Computed values

Within r2SCAN meta-GGA, Zr2TiAg (P4/mmm) is found to have a Debye characteristic temperature from elastic data of 310.2 K.
Within WC, MgCdZnO3 (P3m1) (at 5 GPa) is found to have an atomic volume of 13 Å3/atom.